Simulation summary

Crystal & Case & Method & Remark & Result \\
\hline
V_O with 2 N substituting for 2 adjacent O, near the amorphous Al$_{2}$O$_{3}$/amorphous InGaZnO$_{4}$ interface & 0.6 Å into the a-Al$_{2}$O$_{3}$ from interface 1 & TASK & one site in one model; a metastable level in HSE06; a nearby site is lower; a lower state of another sort isn't counted; the defect moves or rebonds away from this site; includes a wider rearrangement of the stack; the same calculation in HSE06 missed its lab check & E$_{t}$ − E$_{v}$ (+4/+3), a-InGaZnO$_{4}$ 1.77 eV \\
an O vacancy near the interface of amorphous HfO2 on amorphous InGaZnO4 & 5.2 Å into the amorphous InGaZnO4 from interface 2, at a site bonded to 1 Ga + 2 In & HSE06 & one site in one model; one charge is only metastable; the glass itself may hold the carrier; includes a wider rearrangement of the stack; not converged with the cell's size; a lower structure may be missing; this method missed its lab check & E$_{t}$ − E$_{v}$ (+2/+1), a-InGaZnO$_{4}$ 3.57 eV; trap depth below the conduction band of amorphous InGaZnO$_{4}$, +2/+1 transition -0.95 eV; E$_{t}$ − E$_{v}$ (+2/+1), a-HfO$_{2}$ 3.02 eV; trap depth below the conduction band of amorphous HfO$_{2}$, +2/+1 transition 2.54 eV; E$_{t}$ − E$_{v}$ (+2/0), a-InGaZnO$_{4}$ 2.73 eV; trap depth below the conduction band of amorphous InGaZnO$_{4}$, +2/0 transition -0.11 eV \\